Task: estimate the r2SCAN+rVV10//rev-vdW-DF2 result for the reaction 4 Al(CH3CH(CH2)CH3)3(g) + ZrCpCl3(g) → ZrAl3(s) + AlCl3(g) + 8/3 CH3CH(CH3)CH3(g) + 28/3 CH3C(CH2)CH3(g) + 5/3 CH3CCH(g) + 5/2 H2(g) (remark: this method missed its lab check, putting depositions too far uphill).
Answer: electronic energy change of the reaction, ΔE 8.04 eV, ΔG_rxn (200 °C, each gas at 1 bar) -1.85 eV, ΔG_rxn (300 °C, each gas at 1 bar) -3.68 eV and ΔG_rxn (400 °C, each gas at 1 bar) -5.50 eV

Task: estimate the RPBE//rev-vdW-DF2 result for the reaction Ni(Me-amd)2(g) + 15/2 O2(g) → Ni(s) + 4 CO2(g) + 4 HCN(g) + 7 H2O(g) (Me-amd: N,N'-dimethylacetamidinate) (remark: this method missed its lab check, putting depositions too far uphill).
Answer: electronic energy change of the reaction, ΔE -26.63 eV, ΔG_rxn (200 °C, each gas at 1 bar) -31.37 eV, ΔG_rxn (300 °C, each gas at 1 bar) -32.30 eV and ΔG_rxn (400 °C, each gas at 1 bar) -33.23 eV